Relaxed structures from a DFT study of SiH(NMe2)3 adsorbed on hydroxylated monoclinic HfO2(001), with 7.6 bridging OH per nm²

They can include metastable forms and reference structures, such as a clean host or a free molecule. Learned potentials proposed many of the starting structures, and made any amorphous part.

A slab (C6H35Hf32N3O72Si), relaxed in r2SCAN+rVV10 with the first 36 atoms held:
149
Lattice="10.179 0 0 0 10.3684 0 0 0 32" pbc="T T F"
H 3.292 1.962 5
H 8.381 1.962 5.001
H 3.289 7.146 5
H 8.379 7.145 5
O 3.831 1.323 5.473
O 8.92 1.323 5.473
O 3.829 6.508 5.472
O 8.919 6.507 5.472
H 0.565 0.193 5.641
H 5.654 0.192 5.641
H 0.564 5.377 5.64
H 5.653 5.374 5.643
O 4.339 3.885 5.775
O 9.429 3.885 5.775
O 4.34 9.069 5.774
O 9.429 9.069 5.774
O 1.188 0.791 6.1
O 6.277 0.791 6.099
O 1.187 5.975 6.099
O 6.276 5.973 6.1
Hf 2.993 4.966 6.691
Hf 8.083 4.966 6.691
Hf 2.994 10.15 6.691
Hf 8.083 10.15 6.691
Hf 5.069 2.405 6.925
Hf 10.159 2.406 6.925
Hf 5.069 7.59 6.924
Hf 10.158 7.59 6.924
O 1.733 3.438 7.218
O 6.823 3.437 7.218
O 1.733 8.621 7.218
O 6.823 8.621 7.218
O 3.591 1.225 8.029
O 8.681 1.225 8.029
O 3.591 6.409 8.028
O 8.681 6.409 8.028
O 4.034 3.887 8.311
O 9.124 3.888 8.31
O 4.036 9.072 8.311
O 9.122 9.071 8.314
O 0.812 1.647 8.839
O 5.904 1.643 8.835
O 0.813 6.831 8.838
O 5.903 6.828 8.835
Hf 2.464 2.772 9.202
Hf 7.553 2.772 9.201
Hf 2.464 7.956 9.201
Hf 7.55 7.957 9.204
Hf 4.703 0.216 9.658
Hf 9.789 0.216 9.655
Hf 4.697 5.402 9.654
Hf 9.788 5.402 9.655
O 1.3 4.264 9.94
O 6.385 4.258 9.945
O 1.304 9.449 9.938
O 6.39 9.444 9.952
O 3.131 1.326 10.598
O 8.219 1.326 10.597
O 3.128 6.511 10.597
O 8.217 6.512 10.598
O 3.62 3.839 10.874
O 8.711 3.836 10.867
O 3.628 9.021 10.876
O 8.713 9.024 10.884
O 0.357 0.891 11.538
O 5.453 0.902 11.54
O 0.352 6.076 11.541
O 5.45 6.089 11.532
Hf 2.054 4.948 11.816
Hf 7.146 4.951 11.813
Hf 2.055 10.129 11.815
Hf 7.152 10.136 11.831
Hf 4.282 2.397 12.272
Hf 9.375 2.397 12.266
Hf 4.294 7.586 12.272
Hf 9.375 7.586 12.277
O 0.87 3.489 12.607
O 5.94 3.516 12.625
O 0.88 8.664 12.599
O 5.964 8.684 12.627
O 2.699 1.278 13.171
O 7.808 1.291 13.171
O 2.72 6.463 13.169
O 7.795 6.47 13.176
O 3.17 3.947 13.436
O 8.26 3.956 13.414
O 3.178 9.131 13.435
O 8.275 9.147 13.462
O 4.972 1.772 14.266
O 10.075 1.773 14.28
O 5.004 6.94 14.282
O 10.083 6.952 14.273
Hf 1.67 2.76 14.533
Hf 6.762 2.765 14.527
Hf 1.681 7.935 14.525
Hf 6.774 7.946 14.55
Hf 3.74 0.213 14.787
Hf 8.829 0.237 14.836
Hf 3.75 5.391 14.788
Hf 8.837 5.385 14.781
O 0.521 4.448 15.269
O 0.506 9.577 15.267
O 5.565 9.587 15.323
O 5.562 4.396 15.363
O 7.339 1.23 15.669
O 2.375 1.278 15.722
H 1.144 5.098 15.666
O 2.388 6.459 15.716
O 7.496 6.471 15.729
H 1.111 10.218 15.696
H 6.199 10.273 15.655
H 6.205 5.022 15.758
O 8.053 3.794 15.921
O 2.925 3.831 16
O 2.923 9.019 15.998
O 8.014 9.019 16.02
H 3.504 3.174 16.394
H 3.487 8.364 16.416
H 8.581 8.352 16.417
H 8.361 3.372 16.762
H 9.479 0.728 16.994
H 5.408 1.033 17.533
H 0.743 2.534 17.468
H 6.367 2.474 17.869
H 0.325 4.194 17.895
H 1.055 9.993 17.916
C 0.244 3.153 18.217
H 6.197 9.24 18.15
Si 8.805 1.033 18.305
C 6.045 1.522 18.285
N 9.015 2.766 18.363
N 7.172 0.68 18.631
C 6.746 9.703 18.98
C 0.864 9.874 18.982
H 8.319 4.612 19.093
H 5.418 1.713 19.167
H 0.789 3.041 19.164
H 0.883 8.8 19.209
H 7.608 9.075 19.203
N 9.772 0.095 19.357
C 8.387 3.566 19.413
H 1.699 10.342 19.522
H 7.383 3.21 19.631
H 6.091 9.724 19.86
H 8.971 3.537 20.343
C 9.493 10.358 20.774
H 8.533 0.451 21.01
H 9.451 9.307 21.093
H 0.091 0.483 21.374

A slab (C6H35Hf32N3O72Si), relaxed in r2SCAN+rVV10 with the first 36 atoms held:
149
Lattice="10.179 0 0 0 10.3684 0 0 0 32" pbc="T T F"
H 3.292 1.962 5
H 8.381 1.962 5.001
H 3.289 7.146 5
H 8.379 7.145 5
O 3.831 1.323 5.473
O 8.92 1.323 5.473
O 3.829 6.508 5.472
O 8.919 6.507 5.472
H 0.565 0.193 5.641
H 5.654 0.192 5.641
H 0.564 5.377 5.64
H 5.653 5.374 5.643
O 4.339 3.885 5.775
O 9.429 3.885 5.775
O 4.34 9.069 5.774
O 9.429 9.069 5.774
O 1.188 0.791 6.1
O 6.277 0.791 6.099
O 1.187 5.975 6.099
O 6.276 5.973 6.1
Hf 2.993 4.966 6.691
Hf 8.083 4.966 6.691
Hf 2.994 10.15 6.691
Hf 8.083 10.15 6.691
Hf 5.069 2.405 6.925
Hf 10.159 2.406 6.925
Hf 5.069 7.59 6.924
Hf 10.158 7.59 6.924
O 1.733 3.438 7.218
O 6.823 3.437 7.218
O 1.733 8.621 7.218
O 6.823 8.621 7.218
O 3.591 1.225 8.029
O 8.681 1.225 8.029
O 3.591 6.409 8.028
O 8.681 6.409 8.028
O 4.034 3.887 8.313
O 9.124 3.888 8.311
O 4.034 9.072 8.312
O 9.123 9.071 8.312
O 0.815 1.644 8.836
O 5.904 1.642 8.835
O 0.814 6.829 8.835
O 5.904 6.827 8.835
Hf 2.463 2.772 9.204
Hf 7.552 2.772 9.202
Hf 2.463 7.955 9.202
Hf 7.551 7.955 9.203
Hf 4.699 0.218 9.656
Hf 9.789 0.217 9.655
Hf 4.699 5.402 9.656
Hf 9.789 5.402 9.655
O 1.3 4.262 9.944
O 6.386 4.258 9.947
O 1.297 9.441 9.947
O 6.386 9.442 9.949
O 3.13 1.327 10.598
O 8.218 1.326 10.597
O 3.128 6.512 10.598
O 8.219 6.511 10.597
O 3.623 3.839 10.879
O 8.712 3.838 10.87
O 3.623 9.023 10.878
O 8.711 9.023 10.88
O 0.361 0.9 11.531
O 5.452 0.905 11.534
O 0.359 6.086 11.538
O 5.45 6.089 11.536
Hf 2.054 4.947 11.819
Hf 7.147 4.951 11.819
Hf 2.055 10.133 11.819
Hf 7.145 10.133 11.821
Hf 4.29 2.401 12.277
Hf 9.378 2.4 12.266
Hf 4.286 7.584 12.273
Hf 9.375 7.584 12.277
O 0.869 3.493 12.611
O 5.952 3.511 12.63
O 0.86 8.693 12.629
O 5.949 8.692 12.627
O 2.711 1.28 13.171
O 7.804 1.289 13.17
O 2.707 6.465 13.172
O 7.8 6.47 13.172
O 3.171 3.946 13.441
O 8.269 3.957 13.424
O 3.171 9.131 13.44
O 8.26 9.139 13.444
O 4.994 1.762 14.273
O 10.088 1.754 14.264
O 4.993 6.944 14.274
O 10.078 6.958 14.278
Hf 1.672 2.757 14.538
Hf 6.781 2.758 14.541
Hf 1.674 7.948 14.541
Hf 6.762 7.947 14.547
Hf 3.748 0.215 14.79
Hf 8.829 0.218 14.795
Hf 3.746 5.394 14.789
Hf 8.833 5.389 14.795
O 0.518 4.434 15.281
O 5.56 4.396 15.343
O 0.48 9.583 15.345
O 5.57 9.584 15.342
O 7.413 1.234 15.702
O 2.396 1.29 15.72
H 6.202 5.043 15.714
H 1.139 5.079 15.686
O 2.39 6.469 15.72
O 7.447 6.46 15.709
H 6.201 10.241 15.72
H 1.104 10.199 15.783
O 8.054 3.799 15.916
O 2.923 3.842 16.009
O 2.92 9.027 15.998
O 8.029 9.019 16.008
H 3.493 3.181 16.413
H 3.471 8.378 16.442
H 8.626 8.368 16.388
H 8.274 3.45 16.826
H 0.046 6.506 17.013
H 9.864 1.558 17.144
H 0.552 3.05 17.533
C 10.071 2.283 17.941
H 8.696 6.617 17.925
H 6.497 4.102 17.962
C 9.781 6.55 18.024
H 7.682 1.123 18.135
H 1.939 5.095 18.108
H 6.182 5.826 18.145
N 8.815 2.876 18.398
H 10.157 7.482 18.471
H 0.421 1.743 18.739
C 6.335 4.887 18.698
N 10.146 5.405 18.821
C 7.924 1.834 18.929
C 1.395 5.275 19.043
H 5.411 4.663 19.247
H 6.998 2.279 19.293
Si 9.002 4.288 19.425
H 1.8 6.188 19.498
N 7.457 4.985 19.609
H 1.596 4.443 19.722
H 8.393 1.29 19.761
H 7.208 7.024 20.135
C 7.291 6.03 20.6
H 9.538 3.84 20.744
H 6.386 5.864 21.195
H 8.143 6.05 21.282

A slab (C6H35Hf32N3O72Si), relaxed in r2SCAN+rVV10 with the first 36 atoms held:
149
Lattice="10.179 0 0 0 10.3684 0 0 0 32" pbc="T T F"
H 3.292 1.962 5
H 8.381 1.962 5.001
H 3.289 7.146 5
H 8.379 7.145 5
O 3.831 1.323 5.473
O 8.92 1.323 5.473
O 3.829 6.508 5.472
O 8.919 6.507 5.472
H 0.565 0.193 5.641
H 5.654 0.192 5.641
H 0.564 5.377 5.64
H 5.653 5.374 5.643
O 4.339 3.885 5.775
O 9.429 3.885 5.775
O 4.34 9.069 5.774
O 9.429 9.069 5.774
O 1.188 0.791 6.1
O 6.277 0.791 6.099
O 1.187 5.975 6.099
O 6.276 5.973 6.1
Hf 2.993 4.966 6.691
Hf 8.083 4.966 6.691
Hf 2.994 10.15 6.691
Hf 8.083 10.15 6.691
Hf 5.069 2.405 6.925
Hf 10.159 2.406 6.925
Hf 5.069 7.59 6.924
Hf 10.158 7.59 6.924
O 1.733 3.438 7.218
O 6.823 3.437 7.218
O 1.733 8.621 7.218
O 6.823 8.621 7.218
O 3.591 1.225 8.029
O 8.681 1.225 8.029
O 3.591 6.409 8.028
O 8.681 6.409 8.028
O 4.034 3.888 8.31
O 9.124 3.887 8.312
O 4.033 9.07 8.313
O 9.124 9.072 8.312
O 0.816 1.643 8.835
O 5.903 1.645 8.836
O 0.814 6.827 8.835
O 5.902 6.831 8.837
Hf 2.464 2.772 9.201
Hf 7.552 2.772 9.203
Hf 2.461 7.955 9.204
Hf 7.554 7.955 9.202
Hf 4.7 0.215 9.654
Hf 9.79 0.218 9.656
Hf 4.699 5.402 9.655
Hf 9.788 5.402 9.657
O 1.296 4.258 9.947
O 6.392 4.268 9.939
O 6.39 9.441 9.944
O 1.297 9.441 9.952
O 3.129 1.325 10.597
O 8.22 1.327 10.596
O 3.128 6.512 10.598
O 8.218 6.511 10.599
O 3.622 3.838 10.868
O 8.713 3.84 10.877
O 3.621 9.023 10.883
O 8.715 9.021 10.878
O 0.362 0.904 11.537
O 5.451 0.893 11.527
O 0.361 6.088 11.536
O 5.443 6.082 11.544
Hf 2.058 4.949 11.816
Hf 7.143 4.947 11.819
Hf 2.055 10.133 11.825
Hf 7.147 10.132 11.817
Hf 4.289 2.393 12.261
Hf 9.379 2.403 12.275
Hf 4.286 7.589 12.279
Hf 9.376 7.583 12.277
O 0.864 3.512 12.63
O 5.965 3.482 12.594
O 0.862 8.689 12.632
O 5.952 8.691 12.625
O 2.712 1.288 13.171
O 7.802 1.279 13.167
O 2.707 6.465 13.174
O 7.796 6.466 13.175
O 3.191 3.943 13.424
O 8.26 3.946 13.44
O 8.261 9.13 13.44
O 3.171 9.14 13.452
O 4.998 1.75 14.25
O 10.079 1.772 14.272
O 10.083 6.942 14.283
O 4.981 6.974 14.286
Hf 1.687 2.759 14.538
Hf 6.759 2.755 14.528
Hf 6.76 7.953 14.545
Hf 1.673 7.95 14.555
Hf 3.739 0.223 14.807
Hf 8.839 0.217 14.787
Hf 3.744 5.39 14.774
Hf 8.822 5.396 14.794
O 5.608 4.44 15.238
O 0.458 4.409 15.348
O 0.481 9.587 15.338
O 5.572 9.583 15.345
O 2.301 1.225 15.694
O 7.492 1.296 15.716
H 1.105 5.082 15.661
H 6.219 5.081 15.663
O 2.374 6.461 15.721
O 7.466 6.475 15.725
H 1.115 10.253 15.703
H 6.188 10.197 15.793
O 2.946 3.817 15.913
O 7.994 3.846 16.009
O 2.936 9.018 16.015
O 8.011 9.034 16
H 8.541 3.17 16.416
H 3.524 8.363 16.4
H 8.564 8.384 16.441
H 4.645 1.55 16.915
H 2.678 3.905 16.871
H 5.576 2.879 17.604
H 0.373 3.135 17.665
H 3.773 5.802 17.678
H 5.56 5.773 17.652
C 5.144 1.904 17.837
H 1.637 1.945 17.995
H 5.958 1.208 18.066
H 0.729 5.471 18.149
C 4.671 5.835 18.297
C 1.142 2.833 18.386
N 2.107 3.928 18.539
H 3.156 0.205 18.562
H 4.699 6.821 18.784
N 4.211 2.003 18.932
C 1.415 5.155 18.941
H 2.124 5.963 19.114
H 0.637 2.589 19.331
N 4.662 4.772 19.278
C 3.698 0.721 19.368
Si 3.548 3.492 19.443
H 6.76 4.545 19.445
H 4.516 0.067 19.693
H 0.83 5.006 19.859
C 5.877 4.733 20.072
H 3.014 0.851 20.21
H 6.033 5.683 20.597
H 5.82 3.939 20.82
H 3.172 3.277 20.87

A slab (C6H35Hf32N3O72Si), relaxed in r2SCAN+rVV10 with the first 36 atoms held:
149
Lattice="10.179 0 0 0 10.3684 0 0 0 32" pbc="T T F"
H 3.292 1.962 5
H 8.381 1.962 5.001
H 3.289 7.146 5
H 8.379 7.145 5
O 3.831 1.323 5.473
O 8.92 1.323 5.473
O 3.829 6.508 5.472
O 8.919 6.507 5.472
H 0.565 0.193 5.641
H 5.654 0.192 5.641
H 0.564 5.377 5.64
H 5.653 5.374 5.643
O 4.339 3.885 5.775
O 9.429 3.885 5.775
O 4.34 9.069 5.774
O 9.429 9.069 5.774
O 1.188 0.791 6.1
O 6.277 0.791 6.099
O 1.187 5.975 6.099
O 6.276 5.973 6.1
Hf 2.993 4.966 6.691
Hf 8.083 4.966 6.691
Hf 2.994 10.15 6.691
Hf 8.083 10.15 6.691
Hf 5.069 2.405 6.925
Hf 10.159 2.406 6.925
Hf 5.069 7.59 6.924
Hf 10.158 7.59 6.924
O 1.733 3.438 7.218
O 6.823 3.437 7.218
O 1.733 8.621 7.218
O 6.823 8.621 7.218
O 3.591 1.225 8.029
O 8.681 1.225 8.029
O 3.591 6.409 8.028
O 8.681 6.409 8.028
O 4.035 3.888 8.311
O 9.123 3.887 8.312
O 4.036 9.072 8.31
O 9.122 9.072 8.314
O 0.812 1.647 8.839
O 5.904 1.643 8.835
O 0.813 6.83 8.836
O 5.904 6.829 8.835
Hf 2.465 2.77 9.201
Hf 7.552 2.772 9.203
Hf 2.463 7.957 9.201
Hf 7.551 7.957 9.204
Hf 4.703 0.215 9.658
Hf 9.788 0.218 9.656
Hf 4.699 5.402 9.654
Hf 9.789 5.401 9.654
O 1.299 4.259 9.942
O 6.387 4.261 9.946
O 1.304 9.454 9.936
O 6.39 9.443 9.953
O 3.131 1.326 10.601
O 8.219 1.328 10.597
O 3.13 6.511 10.594
O 8.217 6.511 10.598
O 3.621 3.837 10.874
O 8.71 3.838 10.876
O 3.628 9.023 10.873
O 8.712 9.024 10.882
O 0.354 0.894 11.546
O 5.453 0.899 11.539
O 0.355 6.074 11.532
O 5.452 6.09 11.534
Hf 2.055 4.948 11.814
Hf 7.144 4.952 11.818
Hf 2.052 10.126 11.816
Hf 7.155 10.135 11.83
Hf 4.277 2.393 12.27
Hf 9.377 2.405 12.274
Hf 4.297 7.591 12.271
Hf 9.373 7.578 12.271
O 0.863 3.507 12.625
O 5.942 3.507 12.617
O 0.883 8.647 12.582
O 5.968 8.691 12.634
O 2.69 1.28 13.174
O 7.811 1.285 13.17
O 2.725 6.459 13.161
O 7.794 6.473 13.176
O 3.17 3.943 13.438
O 8.254 3.96 13.435
O 3.177 9.129 13.428
O 8.29 9.133 13.464
O 4.975 1.762 14.262
O 10.064 1.807 14.294
O 10.091 6.922 14.259
O 4.995 6.955 14.277
Hf 1.671 2.769 14.546
Hf 6.748 2.768 14.528
Hf 1.679 7.925 14.51
Hf 6.776 7.944 14.554
Hf 3.724 0.215 14.787
Hf 8.841 0.233 14.817
Hf 3.757 5.394 14.782
Hf 8.824 5.398 14.799
O 0.542 9.595 15.192
O 5.575 4.402 15.341
O 5.539 9.59 15.348
O 0.484 4.409 15.35
H 6.184 10.289 15.621
O 2.391 1.301 15.736
O 7.368 1.254 15.675
H 6.208 5.057 15.723
O 7.414 6.415 15.71
O 2.4 6.46 15.709
H 1.106 10.177 15.738
H 1.111 5.043 15.758
O 2.929 3.849 16.004
O 8.033 3.805 15.993
O 2.92 9.013 15.994
O 8.033 9.001 15.951
H 3.495 3.184 16.407
H 8.63 3.163 16.388
H 3.52 8.355 16.358
H 9.544 0.724 16.927
H 7.825 9.162 16.889
H 1.282 7.824 17.531
H 9.695 7.946 17.538
H 0.852 2.503 17.596
H 7.039 1.388 17.979
C 0.413 8.072 18.148
H 5.953 0.018 18.212
Si 9.54 0.277 18.376
C 6.819 0.545 18.631
C 0.54 2.773 18.606
H 0.033 3.745 18.564
H 2.615 9.579 18.558
N 0.514 9.429 18.659
N 7.97 10.02 18.717
H 0.38 7.341 18.97
N 9.852 1.752 19.162
H 1.455 2.898 19.201
H 6.953 8.241 19.217
C 1.798 9.704 19.278
H 6.537 0.918 19.625
C 7.727 8.905 19.621
H 1.824 0.358 19.657
H 8.633 8.324 19.77
H 1.973 9.023 20.121
C 9.449 2 20.529
H 8.918 2.957 20.612
H 7.381 9.26 20.602
H 8.779 1.211 20.877
H 0.132 2.037 21.211
